Task: estimate the PBE0-D3(BJ)//ωB97X-D3(BJ) result for the dissociative attachment process e + TaCl2I → Cl⁻ + TaClI in the gas phase (remark: not checked against measurements; a ground state's spin is unsure).
Answer: thermochemical threshold energy at 0 K 1.27 eV

Q: What does ωB97M-V//ωB97X-D3(BJ) give for the gas-phase DEA pathway of Ni(PF3)4 with Ni(PF3)3⁻ as the ionic fragment and PF3 as the neutral fragment (remark: not checked against measurements)?
A: The thermochemical threshold energy at 0 K is -0.17 eV.

Q: What does ωB97M-V//ωB97X-D3(BJ) give for the gas-phase reaction e + Ge(NH2) → NH2⁺ + Ge + 2e (remark: not checked against measurements; an atom's spin-orbit lowering may be too small)?
A: The thermochemical threshold energy at 0 K is 14.74 eV.

Q: What does PBE0-D3(BJ)//ωB97X-D3(BJ) give for the gas-phase dissociative ionization e⁻ + TiMeCl2 → TiMeCl + Cl⁺ + 2 e⁻ (remark: not checked against measurements)?
A: The thermochemical threshold energy at 0 K is 17.73 eV.